Computed values

compound & symmetry & method & remark & result \\
\hline
hexagonal Mn3Ge & P63/mmc, #194 & r2SCAN & - & density ρ 7.22 g/cm³; E_compound − E_competing phases 36 meV per atom; atomization energy per atom 3.51 eV atom⁻¹; density of states at the Fermi level 0.59 per eV per atom \\
Ba2PbO4 (001) (I4/mmm)/PbZrO3 (001) (Pbam) heterointerface & - & r²SCAN+rVV10 with HSE06 band edges & - & valence band step from PbZrO3 to Ba2PbO4 -0.712 eV; conduction band step from PbZrO3 to Ba2PbO4 -1.84 eV \\
Ca3GeO (110) (Imma)/MgAl2C2 (0001) (P-3m1) interface & - & r²SCAN+rVV10 & - & ideal work of separation (W_sep) 1.59 J m⁻²; closest atomic contact across the interface 1.76 angstrom; potential step due to the interface dipole 0.117 eV \\
CdSe (110) (F-43m)/ZrO2 (110) (Fm-3m) interface & - & r²SCAN+rVV10 & - & ideal work of separation (W_sep) 0.738 J m⁻²; closest atomic contact across the interface 2.26 angstrom; potential step due to the interface dipole 1.82 eV \\
Ta (110) (Im-3m)/Cu (111) (Fm-3m) interface & - & r²SCAN+rVV10 & - & ideal work of separation (W_sep) 4.09 J m⁻²; closest atomic contact across the interface 2.50 angstrom; contact potential difference (CPD) 0.0270 eV \\
GeSb2Te4 (0001) (R-3m)/Al2O3 (0001) (R-3c) interface & - & r²SCAN+rVV10 & - & ideal work of separation (W_sep) 0.426 J m⁻²; closest atomic contact across the interface 2.98 angstrom; potential step due to the interface dipole -0.716 eV \\
K2SnCl6 (110) (Fm-3m)/PbS (110) (Fm-3m) interface & - & r²SCAN+rVV10 & - & ideal work of separation (W_sep) 0.147 J m⁻²; closest atomic contact across the interface 3.15 angstrom; potential step due to the interface dipole 0.0151 eV \\
YCuS2 (100) (Pnma)/InP (110) (F-43m) interface & - & r²SCAN+rVV10 & - & ideal work of separation (W_sep) 0.478 J m⁻²; closest atomic contact across the interface 2.17 angstrom; potential step due to the interface dipole -0.211 eV \\
Hf (0001) (P63/mmc)/YZn (111) (Pm-3m) interface & - & r²SCAN+rVV10 & - & ideal work of separation (W_sep) 2.89 J m⁻²; closest atomic contact across the interface 2.76 angstrom; contact potential difference (CPD) 0.818 eV \\
NbBO4 (100) (I41/amd)/ZnGeP2 (101) (I-42d) interface & - & r²SCAN+rVV10 & - & ideal work of separation (W_sep) 0.778 J m⁻²; closest atomic contact across the interface 2.02 angstrom; potential step due to the interface dipole -0.174 eV \\
I-42d MgSiAs2(001) on P63/mmc MoTe2(0001), fit 2 & - & r²SCAN+rVV10 & - & ideal work of separation (W_sep) 0.279 J m⁻²; closest atomic contact across the interface 3.07 angstrom; potential step due to the interface dipole 0.267 eV \\
PdCoO2 (0001) (R-3m)/FeF2 (110) (P42/mnm) interface & - & r²SCAN+rVV10 & this method failed a lab check: work of separation & ideal work of separation (W_sep) 1.89 J m⁻² \\